Computed values

C6H5FN2 (space group P-1), at 3 GPa by rVV10 -> volume 8.7 Å³/atom
orthorhombic WTi2IrO8 (space group Cmm2), pressure: 10 GPa by GGA-PBEsol -> volume 10.3 Å³/atom